## ZrTiSi2, (100) slab, film thickness ~8 Å, plane indexed on the ordered lattice, Hf replacing the outermost Ti atoms
WC results
vacuum work function: 3.6 eV

## Si3CGe2 (space group P3m1), (11-20) surface, 3.6 Å film
GGA-PBE results
valence band maximum below the vacuum level: 4.9 eV

## GeSi3O8 (space group P2/m), boron replacing silicon (BSi) (site 1 of 2), sublattice concentration 1/12
PET-OMat-S (machine-learned potential) results
substitutional energy: 4.8 eV

## Mg4SnGeSi2N8 (space group P1), neutral magnesium-on-silicon antisite (MgSi) (site 2 of 2), 32-atom simulation cell
GGA-PBEsol results
total spin moment m_s of the cell: 2 μ_B
maximum site-projected spin moment: 0.258 μ_B

## moganite (SiO2) (space group C2/c), (001) surface plane, d_slab = 13.7 Å
HSE06@PBE results
valence band maximum below the vacuum level: 8.1 eV
measured: SiO2 (amorphous): ionisation energy = 9.4 eV

## SnPt2S2Se4 (space group C2), two-dimensional crystal, 2 ML
rev-vdW-DF2 results
CBM depth below vacuum: 4.8 eV

## PdTaNbS6 (space group Cm), two-dimensional crystal, 1 layer thick
PBE+D3(BJ) results
cleaving energy: 0.5 J m-2

## CoAgCu2 (space group P4/mmm), (110) surface plane, d_slab = 3.8 Å
GGA-PBE results
vacuum work function: 4.6 eV